First-principles data

| compound | symmetry | system | theory | remark | result |
|---|---|---|---|---|---|
| Cs2GeSe3 (001) | C2/m | - | r2SCAN+rVV10 | - | surface energy 0.24 J/m² |
| B33 nickel titanium | Cmcm | - | DFT (r2SCAN) | - | net magnetic moment 0.00 μB per atom |
| Ba4Se3Br | I4/mmm | - | Boltzmann equation in r2SCAN+rVV10 | without scattering by electrons; metallic, and in good metals electrons carry most of the heat; the lattice part leaves out scattering by electrons, so may be too high | ratio of the best direction's lattice thermal conductivity to the worst's at 300 K by the Boltzmann equation in r2SCAN 1.20; lattice thermal conductivity in its worst direction at 300 K by the Boltzmann equation in r2SCAN 7.96 W/(m K); mean lattice thermal conductivity at 300 K by the Boltzmann equation in r2SCAN 9.02 W/(m K); mean lattice thermal conductivity in r2SCAN with dispersion forces at 300 K in grains of 20 nm 2.89 W/(m K) |
| Mg2GaSbN4 | Pmn21 | - | hybrid DFT (HSE06) | - | formation energy -0.44 eV per atom |
| NiGe2 | Cmce | - | DFT (r2SCAN) | - | formation energy -0.09 eV per atom |
| orthorhombic lanthanum indate | - | ISPIN = 1 | DFT (r2SCAN) | - | density 7.12 g/cm³; cohesive energy 5.77 eV/atom |
| Hf3N | P6322 | - | r2SCAN+rVV10 | - | computed band gap 0.00 eV |
| Lu2MgS4 (011) | Pnma | - | DFT (r2SCAN) | - | surface energy 0.81 J/m² |
| eta-carbide Mo3Mn3C | - | - | DFT (r2SCAN) | - | formation energy -0.05 eV per atom |
| copper iodate | P21 | - | Boltzmann equation in the hybrid HSE06 | - | share of the lattice thermal conductivity that is tunnelling between modes at 300 K by the Boltzmann equation in HSE06 24.69 %; mean width of the phonons, as a share of their frequency, at 300 K by the Boltzmann equation in HSE06 3.78 % |
| orthorhombic zinc silicon nitride | - | carriers: electrons | HSE06 with spin-orbit coupling where it matters, at 300 K | - | density-of-states mass of the electrons in HSE06 0.35 mₑ |
| yttrium scandate | Pnma | - | hybrid DFT (HSE06) | - | computed least direct gap 6.33 eV |
| CaVO2 | R-3m | - | Boltzmann equation in the hybrid HSE06 | - | share of the lattice thermal conductivity that is tunnelling between modes at 300 K by the Boltzmann equation in HSE06 0.43 %; mean width of the phonons, as a share of their frequency, at 300 K by the Boltzmann equation in HSE06 0.80 % |
| bismuth orthoborate | P21/c | - | r2SCAN with the gap of HSE06, with independent particles | - | highest principal refractive index at 532 nm 2.13 |
| Sr2Au3Sb | Imm2 | - | DFT (r2SCAN) | - | computed band gap 0.00 eV |
| terbium sesquisulfide | Pnma | - | HSE06+D3 | 4f levels left out | computed least direct gap 1.15 eV |
| Nb3Ru5B2 | P4/mbm | - | DFT (r2SCAN) | - | phonon-limited resistivity at 300 K along the best direction in r2SCAN, with any correction for spin-orbit coupling 64.23 μΩ cm |
| Ti2VTe4 | C2/m | - | r2SCAN+rVV10 | - | computed band gap 0.00 eV |
| Sc2AsSe | P63/mmc | - | the RPA on formation and cohesion (on r2SCAN's orbitals) | from grey As | formation energy by the RPA -1.68 eV per atom |
| MnScGaS4 | Pnma | - | DFT (r2SCAN) | without scattering by spins | lattice thermal conductivity along a at 300 K by the Boltzmann equation in r2SCAN 2.40 W/(m K); lattice thermal conductivity along b at 300 K by the Boltzmann equation in r2SCAN 3.43 W/(m K); lattice thermal conductivity along c at 300 K by the Boltzmann equation in r2SCAN 3.70 W/(m K); mean lattice thermal conductivity with one isotope of each element at 300 K by the Boltzmann equation in r2SCAN 3.20 W/(m K); lattice thermal conductivity in its best direction at 300 K by the Boltzmann equation in r2SCAN 3.70 W/(m K) |
| η-manganese(II) nitride (001) | I4/mmm | - | DFT (r2SCAN) | - | work function 3.42 eV |
| Cu2ZnGeSe2S2 | C2 | - | HSE06+D3 | - | formation energy -0.51 eV per atom |
| SnAsTe3 | R3m | - | r2SCAN, for the best-conducting or the mean polarisation | - | photon energy at which transitions between bands give an ε2 of 1 for the best-conducting or the mean polarisation 0.34 eV |
| SmScSi | I4/mmm | - | r2SCAN, with independent particles | - | film's extinction coefficient k at 365 nm 2.06; film's refractive index n at 365 nm 2.23 |
| Y2MoRu3 | R-3m | - | r2SCAN+rVV10 | the magnetic order is undecided | largest atomic moment 0.30 μB; magnetisation 0.08 T; size of the spin polarisation at Fermi level 8 %; lead of parallel spins over the best other order 0.0 meV per magnetic atom |
| CrFe2As6 | P2/m | - | DFT (r2SCAN) | - | formation energy -0.16 eV per atom |
| wurtzite-stannite CZGS | Pmn21 | - | r2SCAN+rVV10 | - | formation energy -0.56 eV per atom |
| Bi3InSe6 | R3m | - | rev-vdW-DF2 | - | volume 28.1 Å³ per atom |
| Sc2Ge2O7 | P21/c | - | Meep, on r2SCAN with the gap of HSE06 | - | efficiency of a flat lens's zone at 365 nm 45.5 % |
| ordered Hg0.5Zn0.5O | R-3m | bands: hse06, direction: slowest, kelvin: 600, field: 100, length: 50 | ensemble Monte Carlo (on r2SCAN's valleys corrected by HSE06) | with imaginary phonons left out | electron mobility along the field by Monte Carlo at 600 K, in the slowest direction 39 cm²/(V s) |
| RbCr3S5 | C2/m | - | DFT (r2SCAN) | - | computed least direct gap 1.42 eV |
| CdGaSbTe | Pmn21 | - | hybrid DFT (HSE06) | - | formation energy -0.39 eV per atom |